Simulation summary

Task: estimate the r2SCAN+U result for o-LiMnO2.
Answer: total magnetic moment per atom 0.00 μ_B/atom

Q: What does r²SCAN give for MgH2F4 (Fdd2)?
A: The total magnetic moment per atom is 0.00 μ_B/atom.

Q: What does r²SCAN give for tetragonal KNa2PO4 (No. 121)?
A: The total magnetic moment per atom is 0.00 μ_B/atom.

Q: What does r²SCAN give for cubic Ca4Mg4Fe3H22 (No. 215)?
A: The total magnetic moment per atom is 0.00 μ_B/atom.

Q: What does r2SCAN+D4 give for YTeBr (Cmcm)?
A: The total magnetic moment per atom is 0.00 μ_B/atom.

Task: estimate the r²SCAN result for tetragonal Mn3Fe6Ga3Ge2 (No. 99).
Answer: total magnetic moment per atom 0.00 μ_B/atom

Q: What does r²SCAN give for KNa2BaH5 (C2)?
A: The total magnetic moment per atom is 0.00 μ_B/atom.

Task: estimate the r²SCAN result for hexagonal Ce2O3.
Answer: total magnetic moment per atom 0.00 μ_B/atom

Task: estimate the r²SCAN result for LiYF4 (P4/nbm).
Answer: total magnetic moment per atom 0.00 μ_B/atom

Task: estimate the r2SCAN+D4 result for orthorhombic Mo3S6Br2 (No. 38).
Answer: total magnetic moment per atom 0.00 μ_B/atom

Q: What does rev-vdW-DF2 give for tetragonal PbSbO2I (No. 107)?
A: The total magnetic moment per atom is 0.00 μ_B/atom.

Task: estimate the r²SCAN result for tetragonal SrSm2S2F4 (No. 129) (remark: 4f moments left out).
Answer: total magnetic moment per atom 0.00 μ_B/atom

Q: What does r2SCAN+rVV10 give for rhombohedral Sc6F11 (No. 166)?
A: The total magnetic moment per atom is 0.29 μ_B/atom.

Q: What does r2SCAN+rVV10 give for trigonal LiScTe2 (No. 164)?
A: The total magnetic moment per atom is 0.00 μ_B/atom.

Q: What does r2SCAN+rVV10 give for tetragonal LiInGeO4 (No. 91)?
A: The total magnetic moment per atom is 0.00 μ_B/atom.

Task: estimate the r²SCAN result for triclinic Bi3Rh3W5O24 (No. 1).
Answer: total magnetic moment per atom 0.00 μ_B/atom